Computed values

compound; case; method; shortest cerium–carboxyl oxygen bond length [Å]; longest Ce–O(carboxyl) bond length [Å]; minimum Ce–O(H2O) bond distance [Å]; largest Ce–Ow bond distance [Å]
[Ce(C₂O₄)(H₂O)₇]⁺(aq); "capped square antiprismatic, doublet, ligand bound by 2 carboxyl O; ligand, in any protonation state: oxalate"; B3LYP-D4/C-PCM with no outer waters; 2.449; 2.495; 2.617; 2.641